1. UFeAs2 [P4/nmm, #129]: DFT-r2SCAN formation energy -0.7 eV per atom